At the DFT (PBE) level, cubic spinel zinc indate (+1% biaxial strain in the (001) plane, other dimensions held) shows a mean nearest-neighbor separation of 2.116 Å, a minimum distance from O to its nearest neighbors of 2.076 Å and a maximum distance from O to its first-shell neighbors of 2.224 Å.

According to DFT (PBEsol), Sc2Y3N5 (space group R-3m) has an arithmetic mean of the Voigt and Reuss shear moduli of 135.0 GPa, a Young's modulus (Voigt–Reuss–Hill average) of 324.5 GPa, a second-order elastic constant C11 of 357.6 GPa, a second-order elastic constant C12 of 94.10 GPa, a second-order elastic constant C13 of 90.35 GPa and a second-order elastic constant C33 of 368.4 GPa.

At the PBE0@PBE level, CsRbBi2F8 (space group P2/m) (remark: doubtful: the k-points may have missed a band edge, or a crossing of bands) shows a theoretical smallest direct gap of 6.861 eV.

According to MS2, SnHf2Ba3O9 (space group Cmmm) (at 10 GPa) (remark: doubtful) has a harmonic mean of the directional hole effective masses of 1.139 m0.